DFT results

At the RPBE on rescaled r2SCAN geometries level, cleavage along a (0001) plane doped with Al at Ru sites in ruthenium (P6₃/mmc) (aluminum sheet concentration 7.9/nm², equivalent to 1 in every 2 primitive planar cells, neutral supercell, split at an interlayer distance of 2.13 Å) (remark: the same calculation in r2SCAN missed its lab check; may be of another magnetic state) shows a segregation energy per Al atom from the bulk to the relaxed fracture surface (negative for an embrittler) of -0.72 eV and a change in relaxed work of separation ΔW_sep/W_sep,0 relative to the pure crystal of -18.2 %.